amorphous HfLaAlOx (Hf:La:Al = 76:14:10) by r²SCAN+rVV10 (remark: a learned potential made the glass; this method failed its lab check; its conductivities tend to be low) -> Allen–Feldman thermal conductivity κ_AF at 300 K 0.807 W/(m·K), 300 K thermal diffusivity 0.327 mm²/s